Calculated properties

adsorbate-free monoclinic HfO$_2$($\bar{1}$11) surface, ordered monolayer of the thiol C6HF5S (R-SH → RS* + H*, R = pentafluorophenyl, H* on a surface anion); r2SCAN+rVV10 on rev-vdW-DF2 geometries (remark: not checked against measurements; a small difference, which magnifies errors); energy change per molecule added on taking the packing density from 2.29 to 3.44 per nm² (negative if energy is released): -0.9 eV